{"compound": "missing oxygen atom in amorphous In-La oxide with an In-to-La atomic ratio of 5:1", "system": "average over sites, Fermi energy at the conduction band bottom, with respect to ½O2", "method": "DFT (r2SCAN)", "remark": "a learned potential made the glass; not checked against measurements", "energy of formation for charge state +2 [eV]": 2.80}
{"compound": "SiCl4(ads) on Si-terminated t-MoSi2(112) (I precoverage = 5.6 nm⁻²)", "system": "1.24 nm² surface supercell", "method": "RPBE//rev-vdW-DF2", "remark": "the same calculation in rev-vdW-DF2 missed its lab check on clean surfaces; the surface itself rearranges", "energy of adsorption (negative = exothermic) [eV]": 0.18, "adsorption energy difference from the bare surface (positive if weaker) [eV]": -0.05}
{"compound": "Fe cluster of 3 atoms on the Si(111) surface, each top Si site bearing a single CH3", "system": "adsorbed without reacting with the surface", "method": "rev-vdW-DF2", "remark": "the same calculation in r2SCAN+rVV10 missed its lab check; an atom lies within the surface; may include a change of the surface itself; the lowest form lies wholly beneath the top layer; the two forms lie at unlike depths, so it's no preference of shape; its magnetic state differs between methods; the flat form isn't level", "energy of the heaped or upright form relative to the flat-lying form [eV]": 1.47}
{"compound": "hexagonal germanium dioxide", "system": "point defect Mn_Ge", "method": "hybrid DFT (HSE06)", "remark": "less sure for a partly filled d or f shell; the host's gap may be too narrow; this method missed its lab check", "transition level ε(+1/0) measured from the VBM [eV]": 1.99, "transition level ε(+1/0) measured down from the CBM [eV]": 3.60, "transition level ε(0/-1) measured from the VBM [eV]": 3.46, "transition level ε(0/-1) measured down from the CBM [eV]": 2.12}